DFT results

Formula & Space group & Theory & Binding energy of the indirect exciton with the ions' screening [eV] \\
\hline
LiBC & P63/mmc & Pollmann-Büttner model on r²SCAN, with the ions' screening, across the indirect gap & 0.0093 \\